PBEsol predicts that BaPdO₂ in P4/mmm has a ΔEf of -1.6 eV atom⁻¹.

SevenNet-l3i5 (machine-learned potential) predicts that ordered Mg₀.₆Zn₀.₄O in R3̄m (uniaxial strain ε = -3% along [0001]) has a V/N of 10 Å³ per atom.

GLLB-SC gives H₄ScNF₄ in I4/mcm (P = 2 GPa) (remark: doubtful) a harmonic average of the effective mass of holes over crystal directions of 1.857 m0.

LAK gives Nb2CN in P4/mmm (+2.25% shear strain between [110] and [001]) (remark: doubtful: the differences between the cells may be largely numerical noise or rounding) a mean density of states in a window of roughly ±0.2 eV centred on EF of 0.458 states/eV per atom.

HSE03 predicts that Ga₃PAsSb in Imm2 has a calculated energy gap of 0.7 eV.

rev-vdW-DF2 gives VMoSe₄ in P6̄m2 (P = 6 GPa) an electronic density of states at the Fermi level N(EF) of 0.357 states/eV per atom, a spin polarisation in the vicinity of the Fermi level of -31.03 % and a largest atomic spin magnetic moment of 0.647 μ_B.

PET-MAD-S 1.6 (machine-learned potential) predicts that ordered Sn₀.₅Ge₂.₅N₄ in I4̄ has a shear modulus (VRH average) of 93.83 GPa, a VRH-averaged elastic modulus E of 241.2 GPa, an elastic stiffness constant C11 of 262.3 GPa, an elastic stiffness constant C12 of 152.7 GPa, an elastic stiffness constant C13 of 151.5 GPa and an elastic stiffness constant C33 of 248.6 GPa.

r2SCAN+rVV10 gives BP in R3m a ρ of 2.109 g/cc, a mean nearest-neighbor separation of 1.849 Å, an a-axis lattice constant of 3.202 Å, a lattice parameter c of 11.12 Å and an average distance from the P site to its 3 nearest neighbors of 1.849 Å. Measurements on BP (cubic, F-43m) find a density of 2.97 g/cm³.

PET-OMat-S (machine-learned potential) predicts that PtNiSi2 in Pmn21 has a V/N of 14 Å³ per atom.

LDA+U predicts that Hf3TiO8 in C222 has a calculated energy gap of 3.2 eV.

r2SCAN gives TiSiO₄ in C2 a V/N of 18 Å³ per atom.

PET-OMat-S (machine-learned potential) predicts that ordered Sc₀.₈In₀.₂N in R3̄m ((0001) in-plane biaxial strain of +2%) has a V/N of 12 Å³ per atom.

PBEsol gives In₄GaAlP₆ in Cm (uniaxial strain ε = +1.5% along [100]) an a-axis lattice constant of 17.95 Å, a lattice constant b of 4.028 Å, a lattice parameter c of 8.060 Å, a ρ of 4.343 g/cc, a mean nearest-neighbor separation of 2.461 Å and a shortest P nearest-neighbour distance of 2.394 Å.

PBEsol gives InSnTe₂ in P4/mmm ((001) in-plane biaxial strain of +1%) a V/N of 31 Å³ per atom.

PET-OMat-S (machine-learned potential) predicts that VTaC₂ in I4₁/amd (uniaxial strain ε = -1% along [100]) has a strain-induced change in total energy of 1.774 meV atom⁻¹ and a uniaxial stress (tension positive) of -5.648 GPa.

rev-vdW-DF2 predicts that MoReS₂Se₂ in P6̄m2 has a mean density of states in a window of roughly ±0.2 eV centred on EF of 0.399 states/eV per atom.